DFT results

Crystal; Space group; System; Theory; Remark; Net moment [μB per atom]; observed
trigonal Cr2BiTe6; P-31m, no. 162; collinear AFM, moments changing sign from one (0001) plane to the next; PBEsol+SOC; -; 0.00; -
monoclinic Mn2Co2Al7; C2/m, no. 12; -; DFT (r2SCAN); -; 0.60; -
C14H24N2NiO15P4; C2/c; -; HSE06+SOC; -; 0.03; -
Mn3Ge; Pm-3n; on the lattice of Mo3Ge; PBEsol+SOC; -; 2.43; unstrained Mn3Ge (D0_22, I4/mmm): saturation moment per atom = 0.23 μB (298 K, composition Mn3.4Ge)
Ba2LuRuO6; Fm-3m; started as P-1; rSCAN; not the ground state; 0.30; -
tetragonal Nb2MnAu9; P4/mmm, no. 123; -; optPBE-vdW; -; 0.36; -
tetragonal CeAu2Ga2; I4/mmm, no. 139; -; DFT (PBEsol); -; 0.16; -
tetragonal CoRh4Ni2Cu; P4mm, no. 99; using the CoPt4Ni2Cu cell parameters; DFT (PBEsol); -; 0.33; -
MnAu4CuGa2; P4/mmm; on the lattice of MnRh4CuGa2; DFT (PBEsol); -; 0.43; -
tetragonal MnPt7; I4/mmm, no. 139; -; N12; -; 0.59; -
Cd3Dy; I4/mmm; -; DFT (r2SCAN); -; 0.00; -
orthorhombic ordered NbW0.5Mo0.5O4; Cmmm, no. 65; -; DFT (PBEsol); -; 0.05; -
LaNiO6I; P312; -; DFT (r2SCAN); -; 0.22; -
monoclinic V5S8; C2/m, no. 12; +1% (100) biaxial strain; hybrid DFT (HSE06); -; 0.69; -
orthorhombic Pd5Ni4; Immm, no. 71; +2% uniaxial strain parallel to [100]; DFT (r2SCAN); -; 0.59; -
cubic VAu3; Pm-3m, no. 221; noncoplanar tetrahedral spin state; DFT (LDA); -; 0.00; -